DFT results

vacancy-compensated Ba-doped Pca2₁ ZrO2, Ba on 3.12% of cation sites and vacancies on 1.56% of O sites (+3% biaxial strain relative to the polar phase's (111) plane, lowest-energy orientation for this phase, one Zr31BaO63 SQS cell) was studied in r2SCAN+rVV10, where its Q_Bader(Ba), mean equals 1.54 e, its Q_Bader(Zr), mean equals 2.69 e and its Q_Bader(O), mean equals -1.35 e. t-Hf0.5Zr0.5O2:Ba (P42/nmc) with 3.12% Ba on the cation sublattice and 1.56% charge-compensating V_O on the O sublattice (-2% biaxial strain relative to the polar phase's (001) plane, lowest-energy orientation for this phase, one Zr16Hf15BaO63 SQS cell) was studied in r2SCAN+rVV10 (remark: the tetragonal cell is distorted, and is tetragonal only on average), where its Q_Bader(Ba), mean equals 1.54 e, its Q_Bader(Hf), mean equals 2.72 e, its Q_Bader(Zr), mean equals 2.69 e and its Q_Bader(O), mean equals -1.36 e. non-polar orthorhombic (Pbcn) HfO2 with Ba on 3.12% of the cation sites and compensating vacancies on 1.56% of the O sites (clamped to the polar phase's (001) plane at -3% biaxial strain, in its own lowest orientation, one quasi-random Hf31BaO63 cell) was studied in r2SCAN+rVV10, where its Q_Bader(Ba), mean equals 1.54 e, its Q_Bader(Hf), mean equals 2.72 e and its Q_Bader(O), mean equals -1.36 e.